{"compound": "SrMg2InO", "space_group": "P4/mmm", "method": "PBEsol", "average volume per atom [Å^3/atom]": 20.3}
{"compound": "Mg3ZnSe2S2", "space_group": "Cmm2", "system": "1 + 1 superlattice", "method": "GW (G0W0 from PBEsol)", "E_onset (α = 10 μm⁻¹) [eV]": 4.761, "reflectance at 589 nm [%]": 13.23, "refractive index at 589 nm": 2.143, "optical extinction coefficient at a wavelength of 589 nm": 0.000, "refractive index at 193 nm": 2.949, "optical extinction coefficient at a wavelength of 193 nm": 1.116}
{"compound": "rock-salt InAs", "observed": "bulk modulus 40.6 GPa (rock-salt, high-pressure phase, extrapolated to zero pressure, EDXD)", "method": "r2SCAN", "bulk modulus B [GPa]": 72}
{"compound": "Nb2Mo4Co3Ru3", "space_group": "Pmm2", "system": "1 + 1 superlattice", "method": "PBEsol", "near-Fermi-level density of states (DOS, window half-width ≈ 0.4 eV) [states/eV per atom]": 1.077}
{"compound": "PdIrHf2Si2", "space_group": "Pmc21, no. 26", "system": "1/1 superlattice", "method": "vdW-DF3-opt2", "near-Fermi-level density of states (DOS, window half-width ≈ 0.4 eV) [states/eV per atom]": 0.519}
{"compound": "ZnPbSeTe", "system": "sheet, 2L, θ = 180°, Se atop Zn", "method": "HISS", "remark": "doubtful", "ionization energy [eV]": 6.03}
{"compound": "AlTiB4", "space_group": "P6/mmm, no. 191", "system": "2/2 superlattice", "method": "HSE06", "near-Fermi-level density of states (DOS, window half-width ≈ 0.4 eV) [states/eV per atom]": 0.153}
{"compound": "InTi6Hf", "space_group": "P-6m2, no. 187", "method": "PET-OMat-S (machine-learned potential)", "elastic stiffness coefficient c44 [GPa]": 20.47, "maximum phonon frequency at Γ (simulation cell) [cm⁻¹]": 237.1, "ν (Hill average)": 0.393, "aggregate compressional wave velocity VP [km/s]": 4.370, "polycrystalline shear wave velocity [km/s]": 1.837, "Debye temperature from elastic constants [K]": 233.8}
{"compound": "AgAuIn4", "space_group": "P-6m2", "system": "1 + 1 superlattice", "method": "SOGGA", "remark": "doubtful: it includes the strain energy of another functional's geometry", "E_f [eV per atom]": -0.03}
{"compound": "Pd2Li", "space_group": "Fd-3m, no. 227", "method": "MS0", "E_f [eV per atom]": -0.25}
{"compound": "fluorite-type Al2Cu", "observed": "Al2Cu (I4/mcm): formation enthalpy -9.75 kcal/mol (298 K)", "method": "HSE06", "E_f [eV per atom]": -0.17}
{"compound": "Sc2B", "space_group": "Fd-3m, no. 227", "method": "r2SCAN", "ρ_calc [g cm⁻³]": 2.613, "mean nearest-neighbour distance [Å]": 2.392, "unit-cell edge length a [Å]": 10.08, "average distance d_avg from B to the 6 nearest atoms [Å]": 2.392}
{"compound": "InTi2Hf2", "space_group": "Pmmn, no. 59", "system": "2/2 superlattice", "method": "PET-OMat-S (machine-learned potential)", "bulk modulus B [GPa]": 98}
{"compound": "CdBa2", "space_group": "I4/mmm, no. 139", "method": "PBEsol", "E_f [eV per atom]": -0.23}
{"compound": "GeSeS", "space_group": "P21/c, no. 14", "system": "2/2 superlattice", "method": "MACE-MPA-0+D3(BJ) (machine-learned potential)", "average volume per atom [Å^3/atom]": 25.8}
{"compound": "V6AlGa", "space_group": "Pm-3", "system": "1 + 1 superlattice", "method": "PBEsol+DMFT", "maximum PM-phase persistent d-shell moment [μB]": 0.461, "maximum equal-time d-shell moment [μB]": 1.931, "mass enhancement factor": 1.417}
{"compound": "La2CoNi", "space_group": "P-3m1", "system": "1 + 1 superlattice", "method": "HSE06", "remark": "doubtful: it includes the strain energy of another functional's geometry", "E_f [eV per atom]": -0.03}
{"compound": "MoP", "space_group": "P-6m2, no. 187", "observed": "a = 3.23 Å (hP2), density 7.34 g/cm³ (hexagonal, 298 K)", "method": "r2SCAN", "unit-cell edge length a [Å]": 3.236, "c-axis length [Å]": 3.182, "ρ_calc [g cm⁻³]": 7.304, "mean nearest-neighbour distance [Å]": 2.454, "average distance d_avg from P to the 6 nearest atoms [Å]": 2.454}
{"compound": "NbTaSe2S2", "space_group": "Pm, no. 6", "system": "2/2 superlattice", "method": "rVV10", "average volume per atom [Å^3/atom]": 21.6}
{"compound": "Ta2NiRh", "space_group": "P2/m", "system": "4 + 4 superlattice", "method": "r2SCAN", "average distance d_avg from Rh to the 12 nearest atoms [Å]": 2.791, "average distance d_avg from Ni to the 12 nearest atoms [Å]": 2.731}
{"compound": "Ca2La2Zn2Al", "space_group": "R-3m", "system": "2 + 2 superlattice", "method": "PET-OMat-S (machine-learned potential)", "Voigt–Reuss–Hill shear modulus [GPa]": 10.25, "Young's modulus (Voigt–Reuss–Hill average) [GPa]": 27.58, "elastic stiffness coefficient c11 [GPa]": 51.21, "elastic stiffness coefficient c12 [GPa]": 23.79, "elastic stiffness coefficient c13 [GPa]": 14.74, "elastic stiffness coefficient c33 [GPa]": 59.43}
{"compound": "MgP2", "space_group": "I4122, no. 98", "method": "r2SCAN", "average volume per atom [Å^3/atom]": 21.5}
{"compound": "AgCuO3", "space_group": "P2, no. 3", "system": "2/2 superlattice", "method": "MACE-MPA-0+D3(BJ) (machine-learned potential)", "E_f [eV per atom]": -0.31}
{"compound": "GaAlSc2N4", "space_group": "Pm, no. 6", "system": "1/1 superlattice", "method": "MACE-MPA-0 (machine-learned potential)", "bulk modulus B [GPa]": 145}